Computed values

Q: What does DFT (PBE) give for the (100) surface of TeSe (space group C2) (22.0 Å film)?
A: The electron affinity χ is 4.62 eV.